Calculated properties

[r2SCAN (VASP, relaxed)] phosphorus incorporated on the silicon site surrounded by 2 Ti, 1 Ge and 2 Si (plane 1, site 3) in sample 16 of Si0.5Ge0.5 contacted with amorphous Ti0.50(Si,Ge)0.50: E_seg relative to the bulk = -1.36 eV, change in electron Schottky barrier height = -0.119 eV, change in volume relative to the undoped structure = 0.401 Å3
[hybrid DFT (HSE06)] Li migration in the +1 charge state along O-Si⁴⁺-O at the Si(001)/SiO2 interface (model B, around site 22, Si-O-Si angles 150° and 152°): formation energy referenced to the atom in crystalline Si and the host in the same charge state = -2.01 eV, ΔE of the hop = -0.566 eV, activation barrier Ea for the diffusion jump = 0.145 eV
[r2SCAN (VASP, relaxed)] interstitial P in the amorphous film of an a-Ti0.50Si0.50/Si contact (site 1, 3 Ti and 6 Si neighbors, wide sample 1): E_seg relative to the bulk = 0.503 eV, change in electron Schottky barrier height = 0.0137 eV, change in volume relative to the undoped structure = 17.1 Å3
[PET-MAD (a learned potential)] oxygen on the (111) face of copper subjected to +4% strain: adsorption energy E_ads of O at 1/4 monolayer = -2.90 eV, E_ads(O) from 1/4 to 1/2 ML = -1.72 eV, differential O adsorption energy from 1/2 to 1 ML = -0.00184 eV, perpendicular stretch frequency ν⊥ of O adatoms at 1/4 ML = 426 cm-1
[PET-MAD (a learned potential, unrelaxed)] substitutional Se on Si site 2 (2 Ti, 1 Ge and 3 Si neighbors) in the amorphous Ti0.50(Si,Ge)0.50 contact layer on Si0.5Ge0.5 (sample 9): E_seg relative to the bulk = -1.06 eV
[PET-MAD (a learned potential)] O* on +2%-strained Co_ML/Zn/Co(0001): adsorption energy E_ads of O at 1/4 monolayer = -4.68 eV, E_ads(O) from 1/4 to 1/2 ML = -3.67 eV, differential O adsorption energy from 1/2 to 1 ML = -2.49 eV, perpendicular stretch frequency ν⊥ of O adatoms at 1/4 ML = 574 cm-1
[DFT (r2SCAN)] substitutional arsenic impurity at the amorphous-Ti0.50Si0.50-on-Si contact (sample 11, atomic plane 2, Si site 1, first shell of 1 Ti and 4 Si): change in volume relative to the undoped structure = 4.04 Å3, residual energy following removal of the dopant impurity = 3e-05 eV, magnitude of the residual volume change ΔV_res after dopant removal = 0.062 Å3
[a tunnelling model on r2SCAN (VASP, relaxed)] S_Si in the film at the a-Ti0.50Si0.50/Si interface (wide sample 9, site 8, coordination: 5 Ti, 3 Si): log10 of the specific contact resistivity in Ω·cm² = -9.13